DFT results

- tetragonal Cu2RbF7 (space group P4/nbm): r²SCAN net magnetic moment μ 0.0 μB/atom
- scheelite-type lutetium phosphate: r²SCAN D_calc 7.18 g cm⁻³, decomposition energy (negative if stable) 78 meV per atom, atomization energy per atom 6.36 eV/atom; vs lab value: LuPO4 (I41/amd): density = 6.53 g/cm³
- ZnSnF6 (space group R-3): HSE calculated band-gap energy 6.4 eV
- monoclinic rubidium tellurite (space group C2/m): an optimally tuned hybrid with spin-orbit coupling calculated band-gap energy 6.2 eV
- orthorhombic dichlorodifluoromethane (space group Fdd2): r2SCAN+rVV10 calculated band-gap energy 6.0 eV
- monoclinic SnRhLa (space group C2/m): r²SCAN net magnetic moment μ 0.0 μB/atom
- PrCrGe3 (space group P63/mmc): r²SCAN formation energy per atom -0.4 eV/atom
- cubic AlMgKF6 (space group F-43m): GGA-PBE D_calc 2.91 g cm⁻³, decomposition energy (negative if stable) 22 meV per atom, atomization energy per atom 4.80 eV/atom